compound  space group  system  method  remark  result
SrPbW2O8  No. 82  substitutional thorium on the strontium site (Th_Sr)  the study of a defect in HSE06 (with r2SCAN+rVV10's lattice and size correction)  -  EC − ED (HSE06) 0.71 eV; EA − E_VBM of the defect (HSE06) 4.09 eV; ionisation energy of the defect's deepest level with respect to the nearer band edge (HSE06) 1.01 eV
Ba4Sm2Cu5SbO14  No. 127  -  DFT-r2SCAN  -  formation energy per atom -2.19 eV per atom
Sr6Ti5IrV11MoO48  No. 1  -  DFT-r2SCAN  -  magnetic moment 0.00 μB/atom
GdIn31As32  P-43m  -  r2SCAN+rVV10  the magnetic order is undecided  highest magnetic moment on any atom 7.02 Bohr magnetons; Js 0.05 T; E(lowest non-FM order) − E(FM) 0.0 meV per magnetic atom